| Formula | Space group | System | Theory | Remark | Energy of formation [eV] |
|---|---|---|---|---|---|
| Sn2Ge5Se2Te5 | Cm | neutral Te vacancy (site 1 of 5), 42-atom cell, from the pure elements | r2SCAN+SOC | doubtful: it includes the strain energy of another functional's geometry | 2.22 |
| GaIn5Sb6 | P2 | neutral Sb vacancy (VSb) (next to 4 In), 24-atom supercell, referenced to the pure elements | vdW-DF3-opt1 | doubtful: it includes the strain energy of another functional's geometry | 2.10 |
| WSe6ICl6 | P-1 | neutral Se vacancy (VSe) (site 2 of 3), 28-atom supercell, referenced to the pure elements | HSE06+D3(BJ) | doubtful: it includes the strain energy of another functional's geometry | 0.50 |
| Al3InN4 | Amm2 | neutral N vacancy (VN) (next to 3 Al and 1 In), 32-atom supercell, referenced to the pure elements | HSE06 | doubtful: it includes the strain energy of another functional's geometry | 4.20 |
| Mo3WS4Te4 | P-6m2 | neutral Mo vacancy (VMo) (next to 6 Te), 48-atom supercell, referenced to the pure elements | rVV10 | doubtful | 2.22 |
| perovskite CaCsH3 | - | neutral Li at an interstitial site (Li_i), 40-atom supercell, referenced to the pure elements | PBEsol | doubtful | 0.93 |
| CrIr2Rh | P4/mmm | neutral Rh vacancy, 32-atom cell, from the pure elements | r2SCAN+rVV10 | - | 2.98 |
| AlBaGeF | P4/nmm | neutral Cu at an interstitial site (Cu_i), 32-atom supercell, referenced to the pure elements | SevenNet-0 (machine-learned potential) | - | 1.05 |
| Mg2HgZn3Te6 | P3m1 | neutral Zn-on-Mg antisite (site 2 of 2), 36-atom cell, from the pure elements | MACE-MPA-0 (machine-learned potential) | - | 0.81 |
| Y3N2 | R-3m | neutral Y vacancy (VY) (3-fold site), in the nitrogen-rich limit, using a cell of 35 atoms | PET-OMat-S (machine-learned potential) | - | -0.06 |
| AsNbO4 | Pc | neutral As-on-Nb antisite (AsNb), 24-atom supercell, referenced to the pure elements | PBEsol | - | 6.07 |
| AuAgBa2As2 | P-6m2 | neutral Au vacancy (VAu), 24-atom supercell, referenced to the pure elements | PET-OMat-S (machine-learned potential) | - | 0.78 |
| NbTi4C3N2 | R-3m | neutral C-on-N antisite (CN), 40-atom supercell, referenced to the pure elements | r2SCAN | - | 1.78 |
| Pt8Nb | I4/mmm | neutral Pt vacancy (VPt) (next to 1 Nb and 11 Pt), in the platinum-rich limit, using a cell of 27 atoms | HSE06 | doubtful: it includes the strain energy of another functional's geometry | 1.64 |
| HfV3C4 | R-3m | neutral Hf-on-V antisite (site 2 of 2), 32-atom cell, from the pure elements | SevenNet-0 (machine-learned potential) | - | -0.41 |
| Nb2AsP | Cm | neutral Nb vacancy (site 4 of 4), 24-atom cell, from the pure elements | r2SCAN | - | 4.07 |